First-principles data

MACE-MPA-0 (machine-learned potential) gives Hf3Zr2TiN6 (space group C2/m) a bulk modulus of 270 GPa. DFT (PBEsol) predicts that tetragonal ordered ZnSi0.5Ge0.5As2 (space group I-4) has a bulk modulus of 72 GPa. PET-MAD-S 1.6 (machine-learned potential) predicts that orthorhombic intermetallic NbMo2 (space group Fmmm) has a bulk modulus of 160 GPa. PET-OMAD-S (machine-learned potential) predicts that monoclinic ordered Ga0.5Al0.5As (space group Cm) has a bulk modulus of 65 GPa.